Simulation summary

Cl at a vacancy of Al near Al on Cu's site in copper dialuminide (CuAl₂) in I4/mcm was studied in PBEsol + defect scattering theory (remark: not checked against measurements), where its direction-averaged residual resistivity per atomic percent in the dilute limit equals 13.8 μΩ cm per at.%.
Bᵢ-V_Mo in molybdenum disilicide (MoSi₂) in I4/mmm (in a hole beside the vacant site) was studied in r2SCAN + defect scattering theory (remark: not checked against measurements; only the initial slope, as a whole at.% may add far less), where its direction-averaged residual resistivity per atomic percent in the dilute limit equals 469 μΩ cm per at.%, its dilute-limit defect resistivity per at.% for current along a equals 511 μΩ cm per at.% and its specific residual resistivity along the c axis (dilute limit) equals 385 μΩ cm per at.%.
Within PBEsol + defect scattering theory, Nᵢ-V_Al in Al₆Re in Cmcm (vacancy on the 8f Al site, in a hole beside the vacant site) (remark: not checked against measurements; only the initial slope, as a whole at.% may add far less; only metastable, as the same atoms are lower as a pair) is found to have a direction-averaged residual resistivity per atomic percent in the dilute limit of 91.6 μΩ cm per at.%.
Within PBEsol + defect scattering theory, Oᵢ-V_Al in Al₂Ti in Cmmm (vacant Al 4j position, a axis shorter than b) (remark: not checked against measurements) is found to have a direction-averaged residual resistivity per atomic percent in the dilute limit of 38.8 μΩ cm per at.%.
Within PBEsol + defect scattering theory, interstitial O next to a vacancy of Al in Al3Ni in Pnma (vacancy on the 4c Al site) (remark: not checked against measurements) is found to have a direction-averaged residual resistivity per atomic percent in the dilute limit of 44.4 μΩ cm per at.%.
Within RPBE + defect scattering theory, the rearranged defect that began as N on Al's site in Al₃Ir in P6₃/mmc (initially on the 2b Al site) (remark: not checked against measurements; the lattice has imaginary phonons in one or more functionals; may not be converged with the cell's size; a host atom left its site as it relaxed; may depend on the cell's size) is found to have a direction-averaged residual resistivity per atomic percent in the dilute limit of 97.7 μΩ cm per at.%.
Within r2SCAN + defect scattering theory, an added Rh atom in cobalt disilicide (CoSi₂) in Fm3̄m (having replaced one Co by kick-out, that Co pushed off its site) (remark: not checked against measurements; less reliable, as a host atom has left its site) is found to have a Δρ0/c in the dilute limit of 9.63 μΩ cm per at.%.
Within LAK + defect scattering theory, O at a vacancy of Au near Au on Al's site in purple plague (AuAl₂) in Fm3̄m (remark: not checked against measurements; spin-orbit coupling would change it) is found to have a Δρ0/c in the dilute limit of 19.3 μΩ cm per at.%.
Within r2SCAN + defect scattering theory, Nᵢ-V_Al in zirconium trialuminide (Al₃Zr) in I4/mmm (vacancy at the Al 4c position of the D023 structure) (remark: not checked against measurements) is found to have a direction-averaged residual resistivity per atomic percent in the dilute limit of 28.2 μΩ cm per at.%, a dilute-limit defect resistivity per at.% for current along a of 16.8 μΩ cm per at.% and a specific residual resistivity along the c axis (dilute limit) of 50.9 μΩ cm per at.%.
Interstitial B next to a vacancy of Ta in TaSi2 in P6222 (in a hole beside the vacant site) was studied in LAK + defect scattering theory (remark: not checked against measurements), where its direction-averaged residual resistivity per atomic percent in the dilute limit equals 74.3 μΩ cm per at.%.
Within LAK + defect scattering theory, the rearranged defect that began as C on Al's site in triniobium aluminide (Nb₃Al) in Pm3̄n (remark: not checked against measurements; the lattice has imaginary phonons in one or more functionals; may not be converged with the cell's size; a host atom left its site as it relaxed; probably only metastable against splitting into two defects) is found to have a Δρ0/c in the dilute limit of 54.6 μΩ cm per at.%.
Within PBEsol + defect scattering theory, off-center O on Si's site in nickel monosilicide (NiSi) in Pnma (remark: not checked against measurements) is found to have a direction-averaged residual resistivity per atomic percent in the dilute limit of 27.0 μΩ cm per at.%.
Within RPBE + defect scattering theory, O at a vacancy of Cu near Cu on Al's site in Cu₂Al₃ in P3̄m1 (replacing one 1a Al atom) (remark: not checked against measurements) is found to have a direction-averaged residual resistivity per atomic percent in the dilute limit of 25.3 μΩ cm per at.%.
Oᵢ-V_Al in Al₅Mo in R3̄c (18e-site Al vacancy) was studied in RPBE + defect scattering theory (remark: not checked against measurements), where its direction-averaged residual resistivity per atomic percent in the dilute limit equals 32.4 μΩ cm per at.%.
Cᵢ-V_Al in ZrAl in Cmcm (in a hole beside the vacant site) was studied in RPBE + defect scattering theory (remark: not checked against measurements), where its direction-averaged residual resistivity per atomic percent in the dilute limit equals 36.9 μΩ cm per at.%.
The rearranged defect that replaces one Al with C in Pd₂Al₃ in P3̄m1 was studied in LAK + defect scattering theory (remark: not checked against measurements; less reliable, as a host atom has left its site), where its direction-averaged residual resistivity per atomic percent in the dilute limit equals 41.8 μΩ cm per at.%.
Oᵢ-V_Al in Al₂Lu in Fd3̄m was studied in RPBE + defect scattering theory (remark: not checked against measurements), where its Δρ0/c in the dilute limit equals 34.7 μΩ cm per at.%.
An added Ta atom in ditantalum silicide (Ta₂Si) in I4/mcm (having replaced one Si by kick-out, that Si pushed off its site) was studied in PBEsol + defect scattering theory (remark: not checked against measurements; less reliable, as a host atom has left its site; spin-orbit coupling would change it), where its direction-averaged residual resistivity per atomic percent in the dilute limit equals 84.0 μΩ cm per at.%.